Simulation summary

Be1 O6 V2 (C2)
functional: r2SCAN+rVV10
average volume per atom: 13 Å3/atom

Br9 Cs3 Sn2 (P3m1)
functional: an independent-particle absorption spectrum (r2SCAN+rVV10, shifted to HSE06's gap)
birefringence Δn at 589 nm: 0.097
n(589 nm): 1.35
calculated absorption onset offset E_onset − Eg: 0.16 eV

BaCu2O2 (I41/amd)
functional: r2SCAN, averaged at 300 K
mean hole effective mass mh*: 1.63 m0

Cl2 Hf2 N2 Ti1 (R3m)
functional: r2SCAN+rVV10
crystallographic density Dx: 8.11 g/cc
signed distance to the hull of all other phases (positive above): 101 meV per atom
E_coh: 6.24 eV/atom
density of states at the Fermi level: 0.25 per eV per atom

As1 Ca1 Mn2 P1 (P2₁/m)
functional: HSE06
calculated electronic band gap: 0.8 eV

Ca1 H8 Re1 (Imm2)
functional: r²SCAN
enthalpy of formation: -0.2 eV/atom

brizziite (sodium metaantimonate), gap: HSE06, wavelength: 589, thickness: 500
functional: r2SCAN with independent particles and HSE06's gap, at 589 nm
n at 589 nm (for ħω < direct Eg): 1.78
optical birefringence at λ = 589 nm (provided ħω is below the direct bandgap): 0.060

TlOCl (thallium(III) oxychloride) (Pmmn)
functional: HSE06+D3
calculated minimum direct band gap: 2.35 eV
crystallographic density Dx: 6.99 g/cc
signed distance to the hull of all other phases (positive above): 50 meV per atom